* TlPrTe$_{2}$ in R$\bar{3}$m, negative charge carriers (e⁻): HSE highest power factor over relaxation time (300 K) 19 ×10¹⁰ W/(m K² s), highest power factor over relaxation time (600 K) 48 ×10¹⁰ W/(m K² s), highest power factor over relaxation time (900 K) 73 ×10¹⁰ W/(m K² s)